r2SCAN meta-GGA run on InAs (F-43m) with F on 3.12% of the As sites (5.6×10²⁰ cm⁻³), periodic array of neutral dopants, at the undoped r2SCAN+rVV10 lattice, site symmetry mm2 (remark: not checked against measurements) finished: ⟨dNN⟩ around F = 2.689 Å, min. NN distance of F = 2.217 Å, maximum F–ligand bond length = 3.162 Å, F offset from the regular lattice position = 1.24 Å, average first-nearest-neighbor (1NN) distance at the host site prior to substitution = 2.634 Å, mean linear eigenstrain of the cell = -0.307 %